Simulation summary

Task: estimate the r²SCAN result for orthorhombic intermetallic LiNb3Ir3Ga3 [Imm2].
Answer: average volume per atom 16.6 Å³/atom